First-principles data

Formula & Space group & System & Functional & Remark & Result \\
\hline
Ga5Al3AsSb7 & Pmm2 & neutral Ga-on-Al antisite (site 2 of 3), 32-atom cell, from the pure elements & r2SCAN meta-GGA & - & formation energy E$_f$ 0.07 eV \\
ZrPd3Ge3Si & Pm & neutral Zr vacancy, 32-atom cell & r2SCAN meta-GGA & - & average outward displacement of the defect's nearest neighbors -0.095 Å; maximum change in position of a host atom 0.335 Å \\
gamma-Li$_3$PS$_4$ & - & neutral Ar$_{i}$ center, 32-atom cell & DFT (PBEsol) & - & calculated width of the largest electronic gap close to E$_F$ 2.511 eV; calculated energy gap between occupied and unoccupied states 2.511 eV \\
Pd2InSb & P21/c & - & DFT-LDA & doubtful: it includes the strain energy of another functional's geometry & formation energy -0.49 eV/atom \\
CaP$_2$N$_4$ & Cc & neutral V$_{N}$ center (site 2 of 4), 28-atom cell & DD-RSH-CAM & - & calculated energy gap between occupied and unoccupied states 2.399 eV; total spin magnetic moment of the cell 1 Bohr magnetons; largest local magnetic moment (spin contribution) 0.117 Bohr magnetons \\
YSc$_4$ & I4/mmm & (110) slab, 9.3 Å film & r²SCAN+SOC & - & γ$_{surf}$ 1.14 J/m² \\
Ba$_2$V$_2$Ni$_2$As$_3$P & C2 & - & DFT (PBEsol) & - & cell volume per atom 19.9 Å3/atom \\
Au$_3$Cu$_2$Zn$_3$ & P-62m & (10-10) slab, 18.1 Å film & r2SCAN meta-GGA & doubtful: the k-mesh, or the interpolation on it, may be too coarse & electron work function 4.49 eV \\
Co$_2$Pt & - & (001) film, about 11 Å thick & HSE06 hybrid DFT & doubtful & near-E$_F$ spin polarization -31.46 % \\
chalcopyrite CuGaS$_2$ & - & Li$_{Cu}$ center, 1 in 10 & HSE06 hybrid DFT & doubtful: it includes the strain energy of another functional's geometry & ΔE$_{sub}$ -1.68 eV \\
RuAsO$_4$ & I4$_1$md & - & AM05 & - & density of states within about 0.4 eV of the Fermi energy 0.391 states/eV per atom \\
GeAsF5 & P1 & - & DFT-LDA & doubtful & hole conductivity effective mass (directional harmonic mean) 2.642 m_e \\
HfPt$_2$Si$_2$ & I4/mmm & (100) slab, 7.9 Å film & PET-MAD-S 1.6 (machine-learned potential) & - & γ$_{surf}$ 1.42 J/m² \\
Ti$_2$FeAl$_3$ & P6$_3$/mmc & Mn$_{Fe}$ center, 25% Mn & PBEsol+DMFT & - & highest long-lived on-site d-electron moment in the paramagnetic (PM) phase 1.006 Bohr magnetons; maximum equal-time d-shell moment 2.287 Bohr magnetons \\
CoPtGe2 & P21/m & Ru substituting for Co, 1 in 8 & DFT (PBEsol) & - & density of states within about 0.4 eV of the Fermi energy 0.356 states/eV per atom \\
SnZrO$_3$ & R-3 & sheet, 3 layers & r2SCAN meta-GGA & - & E$_{vac}$ − E$_{CBM}$ 2.59 eV \\
PtVMoSe$_6$ & Cm & - & rVV10 & - & density of states within about 0.2 eV of the Fermi energy 0.344 states/eV per atom \\
In$_3$N$_2$P & Imm2 & - & HSE06 hybrid DFT & - & calculated band gap 0.00 eV \\
Mg$_4$AgGa$_5$ & P4/mmm & (110) slab, 6.3 Å film & vdW-DF2 & doubtful: it includes the strain energy of another functional's geometry & γ$_{surf}$ 0.36 J/m² \\
Y$_6$AsSe$_5$ & C2/m & neutral V$_{Se}$ center (site 2 of 3), 36-atom cell, from the pure elements & DFT (PBEsol) & - & formation energy E$_f$ 4.00 eV \\
Ba$_2$CuO$_3$ & Immm & Ti$_{Ba}$ center, 1 in 10 & HSE06 hybrid DFT & - & density of states within about 0.4 eV of the Fermi energy 0.001 states/eV per atom; total spin magnetic moment of the cell 1 Bohr magnetons; largest local magnetic moment (spin contribution) 0.669 Bohr magnetons \\
BaAg3Sn & I4mm & (100) surface, 5.0 Å film & DFT (PBEsol) & - & γ$_{surf}$ 0.74 J/m² \\
YSc$_3$In$_2$N$_6$ & Pm & Pb$_{In}$ center (site 2 of 2), 1 in 4 & HSE06 hybrid DFT & doubtful: it includes the strain energy of another functional's geometry & ΔE$_{sub}$ 3.17 eV \\
MnCo$_3$Al$_4$ & P4/mmm & - & DFT (PBEsol) & - & magnetic moment per atom 0.22 μ_B/atom \\